DFT results

compound & symmetry & system & functional & remark & ²⁹Si isotropic hf coupling (A$_{xx}$ + A$_{yy}$ + A$_{zz}$)/3 [MHz] & A$_{dip}$(²⁹Si) (A∥ = A$_{iso}$ + 2A_dip) [MHz] \\
\hline
diamond cubic Si & Fd-3m & In on Si's site next to a vacancy of Si, charge 0, spin 1/2, about C2h symmetry, nucleus: Si with 3 Si at 2.34 to 2.39 Å and 1 In at 2.86 Å, 3.81 Å from the atom with the most spin, mean of 4 alike & HSE06 & sensitive to the k-mesh; rough, as it's sensitive to the k-mesh; the isotropic part lacks core polarization & -44.4 & -6.42 \\